2H-MoS<sub>2</sub> in P6<sub>3</sub>/mmc, (Va<sub>S</sub>–O<sub>S</sub>) defect complex, 2H polytype, at the measured lattice, charge 0, C3v symmetry by DFT-HSE06 => average distance between the defect O atom and 3 neighboring Mo atoms 2.030 Å